1. Ta$_{3}$NbS$_{8}$ (Imm2, no. 44): r2SCAN+D3(BJ) formation energy -1.3 eV per atom
2. Hf6RuS (P-1): PBEsol density of states within about 0.4 eV of the Fermi level 0.657 states/eV per atom
3. CoCuSn$_{4}$ (P4/mmm, no. 123), (101) slab, 3.6 Å thick: r2SCAN (remark: doubtful: the cells may be in different spin or electronic states, so their differences needn't come from the stated change) work function 4.3 eV
4. HfZr$_{2}$Rh$_{3}$ (Immm, no. 71), (001) slab, 14.9 Å thick: PET-OMAD-S (machine-learned potential) surface energy 1.5 J/m²
5. BaTiO3 (C2/m), (001) surface, 12.1 Å film: HSE06 computed smallest direct gap 5.204 eV [experiment: bulk BaTiO3 (tetragonal, P4mm): smallest direct gap 3.05 eV (single crystal, 298 K, from k^2 extrapolation, optical absorption edge)]
6. neodymium monotelluride, (001) surface slab, thickness t ≈ 10 Å: PBEsol+U (remark: doubtful: the run may have ended in a false, metastable or unconverged electronic or spin state) net magnetic moment 2.0 μB per atom
7. Heusler Ni$_{2}$CuSb, (110) slab, 4.2 Å thick: HSE12s+SOC work function 4.5 eV
8. ZrNbTi$_{6}$Si$_{8}$ (P2/m, no. 10), neutral Ti vacancy defect (site 1 of 4), 32-site supercell: r2SCAN density of states within about 0.4 eV of the Fermi level 0.587 states/eV per atom
9. MoNi$_{2}$Si$_{3}$ (R3m, no. 160), Nb incorporated on the Mo sublattice, 1 of 4 replaced: PBEsol substitution energy -0.9 eV
10. CoIn$_{6}$ (P4/mmm, no. 123), neutral In vacancy defect (site 3 of 3), In-rich case, periodic cell with 28 atoms: r2SCAN+rVV10 formation energy 0.2 eV
11. Rb2Mg3GeP4 (C222), C substituting for P, 1 in 16: PBEsol net spin moment of the cell 1 μB, largest spin moment on one atom 0.395 μB
12. C2InSiTi4 (P-6m2, No. 187), (11-20) face, 4.6 Å thick film: r2SCAN mean distance to the nearest neighbour 2.198 Å, distance between the film's outermost nuclei 3.251 Å, shortest distance between two atoms 1.985 Å
13. thorium monoselenide (Pm-3m, no. 221), (110) slab, 10.2 Å thick: HSE06 density of states within about 0.2 eV of the Fermi level 0.768 states/eV per atom
14. FInO3Se (P2_1/m, No. 11), (100) face, 8.4 Å thick film: TM (remark: doubtful: it includes the strain energy of another functional's geometry) surface energy 0.5 J/m²
15. La$_{3}$FeO$_{6}$ (Cmc2$_{1}$, no. 36), N incorporated on the O sublattice (site 3 of 4), N doping level: 4.17%: LDA (remark: doubtful) computed widest gap near the Fermi level 0.508 eV
16. Fe5Co3NiPd (Cm): MACE-MPA-0 (machine-learned potential) bulk modulus 188 GPa
17. zinc orthovanadate (Cmce, no. 64), Te incorporated on the vanadium sublattice, 1 of 4 replaced: PBEsol+SOC net spin moment of the cell 1 μB, largest spin moment on one atom 0.257 μB, largest orbital moment on one atom, in size 0.003 μB
18. Ti$_{2}$NbMo$_{3}$ (Amm2, no. 38), (010) slab, 6.5 Å thick: r2SCAN surface energy 2.6 J/m²
19. IrAl$_{3}$ (P6$_{3}$/mmc, no. 194): rVV10 density of states within about 0.4 eV of the Fermi level 0.230 states/eV per atom
20. AgCdInSe3 (Cm), (010) surface, 4.3 Å film: vdW-DF3-opt2 electron affinity 4.3 eV
21. Y3Rh3In2 (P63/mcm), neutral Y vacancy, 32-atom cell, from the pure elements: r2SCAN formation energy 3.4 eV
22. RhCo$_{2}$Pt (P4/mmm, no. 123): optPBE-vdW density of states within about 0.4 eV of the Fermi level 1.413 states/eV per atom, spin polarisation near the Fermi level -29.77 %, largest spin moment on one atom 1.810 μB
23. Mn$_{2}$Cu$_{2}$N (P4/mmm, no. 123): LDA (remark: doubtful: it includes the strain energy of another functional's geometry) energy of mixing from Cu4N and Mn4N in the Pm-3m structure 83.14 meV/atom
24. Sc$_{5}$In$_{2}$AlN$_{8}$ (C222, no. 21), neutral Al antisite on the In site, 48-site supercell: PBEsol0 computed widest gap near the Fermi level 2.785 eV, computed gap between filled and empty levels 2.785 eV